r2SCAN molecular dynamics predicts that one impact of a neutral 6.8 eV Xe atom on clean Pt(111) (target at 0 K, bombarded at 30° to the normal, line of incidence 0.97 and 1.60 Å from two Pt atoms in the top surface plane) (remark: not checked against measurements; one trajectory, not a mean) has a kinetic energy of the scattered Xe of 2.77 eV, a retained energy fraction of reflected Xe of 40.7 %, a Xe reflection angle (from the surface normal) of 53 ° and a lab-frame scattering angle of reflected Xe w.r.t. its incident direction of 99 °.